Computed values

When a suspended 6-cation-layer-thick TiO2 membrane cut parallel to the (101) plane of anatase (I41/amd) (bare 2×1 supercell of 39 Å² with 1 Ca substituting for Ti and 1 O vacancy, dopants in cation layer 2 from the surface) is calculated with r2SCAN+rVV10 (remark: not checked against measurements), the effective coordination number averaged over Ca sites is 5.8, the average bond length d_avg at the Ca site is 2.250 Å, the mean net atomic charge of Ca from Bader analysis is 1.57 e, the minimum Ca–oxygen vacancy separation is 4.06 Å and the average change in bond vectors far from the dopants is 0.02 Å.